Simulation summary

Task: estimate the r2SCAN result for strontium at the silicon position in hafnon (hafnium orthosilicate) (remark: this charge state isn't settled).
Answer: minimum Sr–O interatomic distance in charge state +4 2.35 Å, Sr off-site displacement, q = +4 1.03 Å, minimum Sr–O interatomic distance in charge state +3 2.31 Å, Sr off-site displacement, q = +3 0.93 Å, minimum Sr–O interatomic distance in charge state +2 2.28 Å and Sr off-site displacement, q = +2 0.83 Å